First-principles data

Crystal; Symmetry; Functional; Result
SnN2Se2; C2/m, #12; r2SCAN+rVV10; "mean onsite force constant of the tin atoms 164 N/m; mean onsite force constant of the nitrogen atoms 796 N/m; mean onsite force constant of the selenium atoms 105 N/m"
potassium hexafluorohafnate; C2/c, #15; r²SCAN; "mean onsite force constant of the potassium atoms 46 N/m; mean onsite force constant of the hafnium atoms 466 N/m; mean onsite force constant of the fluorine atoms 120 N/m"
L12 VPd3; -; r²SCAN; "mean onsite force constant of the vanadium atoms 89 N/m; mean onsite force constant of the palladium atoms 140 N/m"
silver trifluoride; Pnma, #62; r²SCAN; "mean onsite force constant of the silver atoms 373 N/m; mean onsite force constant of the fluorine atoms 94 N/m"
MoNiP8; P-31c; r²SCAN; "mean onsite force constant of the molybdenum atoms 172 N/m; mean onsite force constant of the nickel atoms 220 N/m; mean onsite force constant of the phosphorus atoms 200 N/m"
FeB-type MnB; Pnma; r²SCAN; "mean onsite force constant of the manganese atoms 273 N/m; mean onsite force constant of the boron atoms 234 N/m"
α-vanadium(IV) oxide sulfate; -; r2SCAN+U+rVV10; "mean onsite force constant of the vanadium atoms 496 N/m; mean onsite force constant of the sulfur atoms 1210 N/m; mean onsite force constant of the oxygen atoms 367 N/m"
BaZr2O5; C2/m, #12; r²SCAN; "mean onsite force constant of the barium atoms 87 N/m; mean onsite force constant of the zirconium atoms 384 N/m; mean onsite force constant of the oxygen atoms 179 N/m"
kotoite (magnesium orthoborate); -; r²SCAN; "mean onsite force constant of the magnesium atoms 172 N/m; mean onsite force constant of the boron atoms 615 N/m; mean onsite force constant of the oxygen atoms 335 N/m"
La3SiN4F; Pnma; r²SCAN; "mean onsite force constant of the lanthanum atoms 166 N/m; mean onsite force constant of the silicon atoms 557 N/m; mean onsite force constant of the nitrogen atoms 218 N/m; mean onsite force constant of the fluorine atoms 53 N/m"
InGeS3; C2/m, #12; r2SCAN+rVV10; "mean onsite force constant of the indium atoms 109 N/m; mean onsite force constant of the germanium atoms 236 N/m; mean onsite force constant of the sulfur atoms 131 N/m"
platinum cobaltate delafossite; -; r2SCAN+U; "mean onsite force constant of the cobalt atoms 541 N/m; mean onsite force constant of the platinum atoms 313 N/m; mean onsite force constant of the oxygen atoms 358 N/m"
Sc6Ru7Al16; Fm-3m; r²SCAN; "mean onsite force constant of the scandium atoms 103 N/m; mean onsite force constant of the ruthenium atoms 177 N/m; mean onsite force constant of the aluminum atoms 139 N/m"
thallium hexachloroplatinate; Fm-3m, #225; r2SCAN+rVV10; "mean onsite force constant of the thallium atoms 19 N/m; mean onsite force constant of the platinum atoms 439 N/m; mean onsite force constant of the chlorine atoms 93 N/m"
Ba2InO3Br; P4/nmm, #129; r²SCAN; "mean onsite force constant of the barium atoms 98 N/m; mean onsite force constant of the indium atoms 265 N/m; mean onsite force constant of the oxygen atoms 120 N/m; mean onsite force constant of the bromine atoms 51 N/m"
Mn3Si; Fm-3m; r²SCAN; "mean onsite force constant of the manganese atoms 201 N/m; mean onsite force constant of the silicon atoms 132 N/m"
PrZnSbO; P4/nmm, #129; r²SCAN; "mean onsite force constant of the praseodymium atoms 164 N/m; mean onsite force constant of the zinc atoms 64 N/m; mean onsite force constant of the antimony atoms 105 N/m; mean onsite force constant of the oxygen atoms 138 N/m"
Ca2RhZrO6; P21/c, #14; r²SCAN; "mean onsite force constant of the calcium atoms 106 N/m; mean onsite force constant of the rhodium atoms 545 N/m; mean onsite force constant of the zirconium atoms 300 N/m; mean onsite force constant of the oxygen atoms 175 N/m"
Ca3IrO6; R-3, #148; r²SCAN; "mean onsite force constant of the calcium atoms 142 N/m; mean onsite force constant of the iridium atoms 731 N/m; mean onsite force constant of the oxygen atoms 191 N/m"
LiSr2Be(B2O5)(BO3); P21/c, #14; r²SCAN; "mean onsite force constant of the lithium atoms 87 N/m; mean onsite force constant of the strontium atoms 115 N/m; mean onsite force constant of the beryllium atoms 275 N/m; mean onsite force constant of the boron atoms 647 N/m; mean onsite force constant of the oxygen atoms 351 N/m"
Ba2La2Mn4O11; Cmmm, #65; r2SCAN+U; "mean onsite force constant of the barium atoms 105 N/m; mean onsite force constant of the lanthanum atoms 166 N/m; mean onsite force constant of the manganese atoms 310 N/m; mean onsite force constant of the oxygen atoms 148 N/m"
Sc4Ti3O12; P1, #1; r²SCAN; "mean onsite force constant of the scandium atoms 245 N/m; mean onsite force constant of the titanium atoms 320 N/m; mean onsite force constant of the oxygen atoms 212 N/m"
CuCo4AlSe8; F-43m, #216; r²SCAN; "mean onsite force constant of the copper atoms 69 N/m; mean onsite force constant of the cobalt atoms 223 N/m; mean onsite force constant of the aluminum atoms 161 N/m; mean onsite force constant of the selenium atoms 168 N/m"
Sc2Zr5O13; R3, #146; r²SCAN; "mean onsite force constant of the scandium atoms 208 N/m; mean onsite force constant of the zirconium atoms 331 N/m; mean onsite force constant of the oxygen atoms 208 N/m"
glycine sodium nitrate; Cc, #9; r²SCAN; "mean onsite force constant of the sodium atoms 42 N/m; mean onsite force constant of the carbon atoms 861 N/m; mean onsite force constant of the oxygen atoms 387 N/m; mean onsite force constant of the nitrogen atoms 955 N/m; mean onsite force constant of the hydrogen atoms 244 N/m"
B2 PrCd; -; r²SCAN; "mean onsite force constant of the praseodymium atoms 65 N/m; mean onsite force constant of the cadmium atoms 42 N/m"
TiSn7O16; Immm, #71; r²SCAN; "mean onsite force constant of the titanium atoms 278 N/m; mean onsite force constant of the tin atoms 419 N/m; mean onsite force constant of the oxygen atoms 235 N/m"
AlCrS3; Pnma; r²SCAN; "mean onsite force constant of the aluminum atoms 215 N/m; mean onsite force constant of the chromium atoms 189 N/m; mean onsite force constant of the sulfur atoms 159 N/m"
Ba2Zn2Bi2O; P63/mmc, #194; r2SCAN+rVV10; "mean onsite force constant of the barium atoms 71 N/m; mean onsite force constant of the zinc atoms 87 N/m; mean onsite force constant of the bismuth atoms 91 N/m; mean onsite force constant of the oxygen atoms 106 N/m"
MgCrVS4; Imma, #74; r²SCAN; "mean onsite force constant of the magnesium atoms 112 N/m; mean onsite force constant of the chromium atoms 185 N/m; mean onsite force constant of the vanadium atoms 138 N/m; mean onsite force constant of the sulfur atoms 138 N/m"
WMoO4; Cmmm; r2SCAN+U; "mean onsite force constant of the tungsten atoms 490 N/m; mean onsite force constant of the molybdenum atoms 374 N/m; mean onsite force constant of the oxygen atoms 236 N/m"
Na2CuF4; P21/c, #14; r²SCAN; "mean onsite force constant of the sodium atoms 60 N/m; mean onsite force constant of the copper atoms 255 N/m; mean onsite force constant of the fluorine atoms 100 N/m"